Simulation summary

## Pm-3m HfIr3(100) on R-3m Ba2NF(10-14)
r2SCAN+rVV10 results
shortest interatomic distance across the interface: 2.22 angstrom
dipole-induced potential shift at the interface: 3.61 eV

## crystalline HfAlC2 on amorphous HfO2 with 7 O/nm² between them
r2SCAN with HSE06 band edges results
remark: a learned potential made the glass; doubtful
Schottky barrier Φp: 3.222 eV

## AuCu/4H-SiC(000-1) Schottky contact
r2SCAN with HSE06 band edges results
remark: this method failed its lab check
Schottky barrier Φn: 1.38 eV
Schottky barrier Φp: 1.76 eV

## Au(001) bonded to γ-LiAlO2-structured LiAlO2(100)
r2SCAN+rVV10 results
interlayer distance at the interface: 2.62 angstrom

## Pt(111) bonded to zircon-structured YPO4(100)
r2SCAN+rVV10 results
remark: this method failed a lab check: a work of adhesion's change between two substrates
ideal work of separation: 0.82 J/m²
min(W_sep, 2γ_metal): 0.82 J/m²
contact angle (CA): 128 deg

## crystalline NbTaC2 on amorphous HfSiO4 with 2 O/nm² between them
r²SCAN results
remark: a learned potential made the glass
work function Φ of the detached electrode: 5.425 eV
work of separation with slabs frozen at the interface geometry: 2.052 J/m²

## Ag2BaS2(10-11) with a Cu3Sn(001) overlayer
r2SCAN+rVV10 results
remark: this method failed a lab check: work of separation
ideal work of separation: 0.89 J/m²

## a-B0.6Ga0.4O1.5 in contact with GaP
r2SCAN with hybrid band edges results
remark: a learned potential made the glass; this method failed its lab check
electron barrier height: 1.492 eV
hole barrier height: 3.618 eV